First-principles data

rVV10 predicts that Pd4NiCuSn2 [Pmmm] has an electronic DOS in a window of about ±0.4 eV centered on the Fermi energy of 0.408 states/eV per atom.
GGA-PBEsol gives CoNi₂Ir [P4/mmm, tetragonal] a volume of 11.5 Å^3/atom.